First-principles data

With PET-OMat-S (machine-learned potential), we obtain for ScInGaCoO6 (R3) a G_VRH of 83.21 GPa, an E_Hill of 215.6 GPa, an elastic tensor component C11 of 299.4 GPa, an elastic tensor component C12 of 142.0 GPa, an elastic tensor component C13 of 111.2 GPa and an elastic tensor component C33 of 261.6 GPa. With DFT (r2SCAN), we obtain for ordered Tl2S0.5Se0.5 (#12) (remark: doubtful: it includes the strain energy of another functional's geometry) a formation energy per atom of -0.43 eV atom⁻¹. Calculations on Ba3N (#67) with hybrid DFT (HSE06) yield a formation energy per atom of -0.19 eV atom⁻¹. With DFT (r2SCAN), we obtain for ZnBe2Mg2Te5 (#160) (at p = 2 GPa) a volume change of -3.159 %. With GFN1-xTB (tight binding), we obtain for Zr3SnS4Se4 (#156) (remark: doubtful: it relaxed to a cell whose proportions differ from the given one's by over 8%) a calculated smallest direct gap of 0.338 eV. Calculations on Ag3PdLa4 (#25) with SevenNet-l3i5 (machine-learned potential) yield a formation energy per atom of -0.42 eV atom⁻¹. With DFT (r2SCAN), we obtain for YSc3N2 (#194) (at p = 6 GPa) a density of states within about 0.4 eV of the Fermi energy of 0.683 states/eV per atom. Calculations on ordered Au2HfSe2.5S0.5 (#6) with DFT-PBEsol yield an average distance from the Au site to the atoms in its nearest-neighbour shell of 2.851 Å. With DFT (r2SCAN), we obtain for InTlSe (#12) (ε_biax = +1% in the (001) plane) a density of states within about 0.2 eV of the Fermi energy of 0.153 states/eV per atom. With DFT (r2SCAN), we obtain for ordered Hf0.5Zr0.5NiSi2 (#99) (at p = 2 GPa) a lattice parameter a of 3.662 Å, a c lattice constant of 8.816 Å, a crystal density of 7.016 g/cm^3, a nearest-neighbor distance averaged over all atoms of 2.476 Å, a minimum first-shell coordination distance d_min of Zr of 2.767 Å and a largest Zr–ligand distance in the first coordination shell of 2.968 Å. With DFT (LDA), we obtain for 1T-TiS2 (#164) a compression modulus of 52 GPa. Experimentally, it has a bulk modulus of 45.9 GPa. With DFT-PBEsol, we obtain for Li5HCl4 (#139) a softest optical mode frequency at q = 0 (negative if unstable) of -206.0 cm⁻¹, an average high-frequency dielectric constant of 3.177, an orientationally averaged refractive index in the long-wavelength limit of 1.782 and a birefringence Δn (ne − no) of -0.021. Calculations on Sn4Cd2La3 (#12) with DFT-PBEsol (remark: without LO-TO splitting) yield a maximum zone-center phonon frequency (no LO-TO splitting) of 176 cm⁻¹. Calculations on Pd5Fe3 (#123) with PET-OMat-S (machine-learned potential) yield a compression modulus of 138 GPa. Calculations on AlCdLiTe3 (#8) with DFT-PBEsol yield a formation energy per atom of -0.55 eV atom⁻¹. Calculations on Ga3AuCa (#107) with DFT (r2SCAN) yield a density of states within about 0.2 eV of the Fermi energy of 0.325 states/eV per atom, a G_VRH of 27.54 GPa, an E_Hill of 73.31 GPa, an elastic tensor component C11 of 110.5 GPa, an elastic tensor component C12 of 27.66 GPa and an elastic tensor component C13 of 69.83 GPa. With DFT-PBEsol, we obtain for Ni3CuBa2P8 (#115) (-3.6% strain applied along the [110] axis) an atomic volume of 17.3 Å3/atom. Calculations on ordered Sn0.5Ge0.5 (#38) (-1% strain applied along the [100] axis) with DFT-PBEsol yield a density of states within about 0.2 eV of the Fermi energy of 0.383 states/eV per atom and a uniaxial stress σ (positive in tension) of -1.164 GPa. With rev-vdW-DF2, we obtain for NbPtTe4 (P2/m) a crystal density of 8.221 g/cm^3, a nearest-neighbor distance averaged over all atoms of 2.746 Å, a lattice parameter a of 5.942 Å, a b lattice parameter of 3.869 Å, a c lattice constant of 7.016 Å and a conventional-cell β of 90.82 deg. With DFT-PBEsol, we obtain for Gd4SnPTe2 (Imma) (C2/m order with 46% unlike pairs) an atomic volume of 27.6 Å3/atom. Calculations on CHN5O3 (#9) (-1.6% strain applied along the [001] axis) with DD-r2SCANH yield a calculated smallest direct gap of 7.087 eV. Calculations on LiMn3C (Pm-3m) with PBEsol+SOC yield a density of states within about 0.2 eV of the Fermi energy of 0.730 states/eV per atom, a largest local magnetic moment (spin contribution) of 2.016 μ_B and a maximum on-site orbital magnetic moment (absolute value) of 0.035 μ_B. Calculations on ordered In0.6Ga0.4As0.2Sb0.8 (#160) ((0001)-plane biaxial strain: +1%, cell clamped out of plane) with DFT (r2SCAN) yield a density of states within about 0.2 eV of the Fermi energy of 0.030 states/eV per atom, an E_strain of 2.172 meV per atom and a mean in-plane stress σ∥ (positive = tensile) of 1.130 GPa. With DFT-PBEsol, we obtain for Ag2BaAs2 (#139) (at p = 4 GPa) a density of states within about 0.2 eV of the Fermi energy of 0.401 states/eV per atom. With DFT-PBEsol, we obtain for ZnMgSe2 (Pmc21) a softest optical mode frequency at q = 0 (negative if unstable) of 48.65 cm⁻¹, an average high-frequency dielectric constant of 5.859 and an orientationally averaged refractive index in the long-wavelength limit of 2.421. Calculations on Cs3NaAu2Sb2 (Pm) with DFT-PBEsol yield a G_VRH of 4.48 GPa, an E_Hill of 12.17 GPa, a νH of 0.358, a longitudinal wave speed cL in a polycrystal of 1.849 km/s and a vt (polycrystal) of 0.870 km/s. With hybrid DFT (HSE06), we obtain for YCsS2 (#194) a formation energy per atom of -2.06 eV atom⁻¹. With MS-PBEl, we obtain for D03 Mn3Si a density of states within about 0.2 eV of the Fermi energy of 0.465 states/eV per atom, a mean Fermi speed of 2.789 10⁵ m/s, a spin polarisation of the electronic states near the Fermi level of -86.26 % and a largest local magnetic moment (spin contribution) of 1.406 μ_B. Experiment gives it an ordered moment of 0.2 μB (Heusler type, for Mn, Mn II site, approximate). Calculations on SnCdAu2S4 (#31) (at the lattice parameters of Au2CdGeS4) with DFT (r2SCAN) yield a nearest-neighbor distance averaged over all atoms of 2.381 Å and an average nearest-neighbor distance at the 4-coordinate Sn site of 2.412 Å. With PBEsol+SOC, we obtain for Pt7Nb6 (#166) a density of states within about 0.4 eV of the Fermi energy of 0.882 states/eV per atom. Calculations on C34H28N4 (C2/m) (at 3 GPa) with r2SCAN+D3(BJ) yield a calculated smallest direct gap of 1.041 eV. With DFT (r2SCAN), we obtain for Fe6BSi2 (#189) a lattice parameter a of 6.154 Å, a c lattice constant of 2.937 Å, a crystal density of 6.930 g/cm^3, a nearest-neighbor distance averaged over all atoms of 2.248 Å, a minimum first-shell coordination distance d_min of Fe of 2.092 Å and a largest Fe–ligand distance in the first coordination shell of 2.937 Å.